Calculated properties

1. a-HfO$_{2}$ with OH coverage of 6.7 nm⁻², Si atom (in CH3Cl2Si; bonded to C and 2 Cl, and to O of the surface) of reacted SiMeCl3 (split into CH3Cl2Si (on O) and Cl (on Hf)), adsorption density 0.84 nm⁻²: r²SCAN+rVV10 (remark: one small patch, and a learned potential made the glass; other products may be lower) bond length d(Si-C) 1.83 angstrom, length of the shortest silicon–chlorine bond 2.07 angstrom, distance from Si to its farthest bonded Cl neighbor 2.08 angstrom, Si(adsorbate)-O(surface) bond distance 1.60 angstrom, perpendicular height above the outermost heavy atom of the adsorbate-free substrate 0.1 angstrom
2. clean hexagonal La$_{2}$O$_{3}$(0001), Si atom (bonded to 2 C and 2 N, and to O of the surface) of intact adsorbed SiMe2(NMe2)2, adsorption density 0.83 nm⁻²: r²SCAN+rVV10 bond length d(Si-C) 1.90 angstrom, length of the shortest silicon–nitrogen bond 1.98 angstrom, distance from Si to its farthest bonded N neighbor 1.99 angstrom, Si(adsorbate)-O(surface) bond distance 1.71 angstrom, perpendicular height above the outermost heavy atom of the adsorbate-free substrate 2.1 angstrom